Calculated properties

| Formula | Space group | Functional | Remark | Enthalpy of formation [eV atom⁻¹] |
|---|---|---|---|---|
| KNaBr₂ | P-3m1, trigonal | rSCAN | doubtful: it includes the strain energy of another functional's geometry | -1.9 |